First-principles data

Task: estimate the DFT (r2SCAN) result for Si: silicon with 4 H added, structure fcde6e.
Answer: energy relative to the starting structure -3.21 eV